PBE+U run on NbHf3O8 (C222) finished: calculated bandgap = 0.0 eV
PBE run on Ta3N5 (Cmcm), (001) surface, 5.2 Å film finished: mean distance to the closest neighbouring atom = 1.942 Å, film thickness t from the outermost nuclear positions = 4.185 Å, shortest interatomic distance d_min = 1.886 Å
RPBE run on LuSH (P4/nmm), neutral S vacancy, 24-atom cell, chemical potentials of the pure elements (remark: doubtful: it includes the strain energy of another functional's geometry) finished: ΔEf = 3.3 eV
PET-MAD-S 1.6 (machine-learned potential) run on Ta3NbC4 (Pmmm), neutral C vacancy (site 1 of 3), 32-atom cell, from the pure elements finished: ΔEf = 0.6 eV